DFT results

- a Ge dangling bond (backed by two Si and one Ge) with added OH near the interface of SiO2 on relaxed Si0.25Ge0.75(001), 1.4 Å into the Si0.25Ge0.75 from interface 1: HSE (remark: one site in one model; the site was built around H, so may be tight; a lower structure may be missing; its depth differs with its charge; not checked against measurements) passivation reaction energy (negative if exothermic) exchanging atoms with O2 molecules and H2 molecules (Fermi level at mid-gap of Si0.25Ge0.75) -3.09 eV, passivation reaction energy (negative if exothermic) from H2O, releasing 1/2 H2 (Fermi level at mid-gap of Si0.25Ge0.75) -0.48 eV